Calculated properties

Task: estimate the HSE06-D3(BJ)//r2SCAN+rVV10 result for the reaction O-Zr(NMe2)(OH)2* + H2O → O-Zr(OH)3* + HNMe2 (co-reactant's ligand exchange; following O-H* + Zr(NMe2)4 → O-Zr(NMe2)3* + HNMe2 and then O-Zr(NMe2)3* + H2O → O-Zr(NMe2)2(OH)* + HNMe2 and then O-Zr(NMe2)2(OH)* + H2O → O-Zr(NMe2)(OH)2* + HNMe2; the grafted Zr is bonded to one O and one OH of the surface) on α-cristobalite SiO2(101) with 4.9 single silanols per nm² (1.63 nm² cell) (remark: r2SCAN+rVV10 missed its lab check on barriers).
Answer: intrinsic activation energy (adsorbed state to transition state) 0.41 eV, E<sub>TS</sub> relative to the separated reactants -0.40 eV, reverse barrier height measured from the adsorbed product state 1.06 eV and overall energy barrier including desorption (largest rise from any state to a subsequent one) 0.97 eV

Q: What does rev-vdW-DF2//r2SCAN+rVV10 give for the reaction SnH2* → Sn* + H2(g) (elimination from an adsorbed fragment; the group's H leaves with one of its own H atoms) bridging neighbouring atoms of two dimers in one row (Ge and Ge) on otherwise hydrogen-terminated Ge(001) 2x1 surface (surface cell area 2.56 nm²) (remark: not checked against measurements)?
A: The activation energy barrier (E<sub>a</sub>) is 1.39 eV and the reverse reaction barrier relative to the adsorbed product state is 1.22 eV.

Q: What does RPBE//r2SCAN+rVV10 give for the reaction SiH2(g) + H* → SiH3* (insertion in a surface bond) at a surface N atom on InN(000-1) surface with hydrogen adatoms (3/4 ML H, 1.30 nm² supercell) (remark: not checked against measurements; a higher saddle may lie on the way; a lower path may exist)?
A: The ΔE‡ (from the adsorbed state) is 3.55 eV and the reverse activation energy is 2.99 eV.

Q: What does HSE06-D3(BJ)//r2SCAN+rVV10 give for the etch step *Hf + *OH + HF(g) + NH3(g) → *Hf-F + H2O(g) + NH3(g) (HF turning OH into H2O, with NH3 as the proton's relay) on hydroxylated monoclinic HfO2(001), with 7.6 bridging OH per nm² (1.06 nm² cell) (remark: not checked against measurements; a barrierless path may exist; a higher saddle may lie on the way; the saddle covers only a later part of the step)?
A: The transition-state energy relative to the initial state of the path is 0.32 eV and the TS energy relative to separated reactants is -1.51 eV.

Task: estimate the rev-vdW-DF2//r2SCAN+rVV10 result for the reaction Br* + H* → HBr(g) (recombinative desorption) at neighbouring atoms of two dimers in one row (Ge-Br and Sn-H) on otherwise hydrogen-terminated Ge(001) 2x1 surface (surface cell area 2.56 nm²) (remark: r2SCAN+rVV10 missed its lab check on barriers; the saddle may be that of another motion).
Answer: activation energy barrier (E<sub>a</sub>) 1.38 eV, reverse reaction barrier relative to the adsorbed product state 0.02 eV and overall energy barrier including desorption (largest rise from any state to a later one) 1.70 eV

Q: What does r2SCAN+rVV10 give for the etch step (*Si)(*SiH)2Si• + Cl2(g) → (*Si)(*SiH)2SiCl + Cl(g) (the dangling bond taking Cl from Cl2) on (110)-oriented silicon in which every top surface atom carries one H atom (1.25 nm² supercell) (remark: this method missed its lab check on barriers; no saddle was found; semilocal DFT tends to lower or remove radicals' barriers; the barrier from the intact adsorbed state is unknown)?
A: The activation energy barrier with the start of the path taken as zero is 0.00 eV.

Q: What does HSE06-D3(BJ)//r2SCAN+rVV10 give for the etch step (*N)SiF3 + HCl(g) → *NH + SiClF3(g) (HCl breaking the last Si-N back bond; once the site has reacted with 2 HF) on β-Si<sub>3</sub>N<sub>4</sub>(0001) at surface densities of 6.0 F nm⁻² and 6.0 NH nm⁻² (1.50 nm² supercell) (remark: r2SCAN+rVV10 missed its lab check on barriers)?
A: The barrier height ΔE‡ above the adsorbed pre-reaction complex is 1.40 eV, the barrier height relative to the separated reactants is 1.11 eV and the activation energy of the reverse reaction starting from the adsorbed products is 1.69 eV.

Q: What does HSE06-D3(BJ)//r2SCAN+rVV10 give for the reaction O-H* + SiH2Cl2 → O-SiH2Cl* + HCl (first ligand exchange) on hydroxylated (001) surface of anatase TiO<sub>2</sub>, bearing 4.7 terminal OH groups per square nanometre (surface cell area 1.28 nm²) (remark: r2SCAN+rVV10 missed its lab check on barriers; a more strongly bound state lies off this path; other bonds change too; the saddle covers only part of the step)?
A: The ΔE‡ (from the adsorbed state) is 0.46 eV.

Q: What does ωB97M-V//r2SCAN+rVV10 give for the ligand transfer O* + SiF4 → O-SiF3* + F*, which hands F to a top Zr atom (originally bonded to 6 O) on bare monoclinic ZrO2(-111) (1.33 nm² cell) (remark: not checked against measurements; a higher saddle may lie on the way; the saddle covers only a later part of the step)?
A: The barrier height measured from the adsorbed state is 0.12 eV and the TS energy relative to separated reactants is -1.96 eV.

Q: What does r2SCAN on r2SCAN+rVV10 geometries give for the reaction Si-O + HF → Si-F + H-O of one molecule with one Si-O bond in CaMgSi<sub>2</sub>O<sub>6</sub> in non-crystalline form (single typical site, bond length 1.67 Å, target Si coordination: 4 O, leaving O coordination: 2 Si and 1 Ca, angles to the bond at O: 88°, 111°) (remark: barely checked against measurements; a learned potential made the glass; other bonds change too; probably about 0.2 eV too low, to judge by coupled cluster on molecules; the search is unsure in glasses with a metal; includes the molecule's move from another atom, where it may react more easily)?
A: The activation energy relative to the molecule's lowest-energy state next to the bond is 1.26 eV.

Task: estimate the r2SCAN+rVV10 result for the reaction BH2* → BH* + H* (decomposition of an adsorbed fragment; the group's H moves to a surface C atom that is two bonds from its site) at two neighbouring top atoms (C-BH2 and bare C) on otherwise H-terminated C(111) diamond surface (0.88 nm² surface cell) (remark: this method missed its lab check on barriers).
Answer: reaction barrier 0.95 eV and reverse activation energy 0.83 eV

Q: What does rev-vdW-DF2//r2SCAN+rVV10 give for the reaction CH3* + H* → CH2* + H2(g) (elimination from an adsorbed fragment; the group's H leaves with the other site's H) at two neighbouring atoms of a step's edge (C-CH3 and C-H) on otherwise H-covered 4H-SiC(0001) with bilayer steps (2.62 nm² cell) (remark: not checked against measurements; a lower path may exist; the saddle may be that of another motion)?
A: The activation energy barrier (E<sub>a</sub>) is 3.86 eV and the reverse reaction barrier relative to the adsorbed product state is 0.24 eV.